Calculations on In5As3Se3 in Pmm2 (element: Se) with r²SCAN, with a core hole yield a mean Se 3d5/2 core-level binding energy from core-hole calculations of 53.51 eV and a maximum Se 3d5/2 BE difference between sites of 0.78 eV.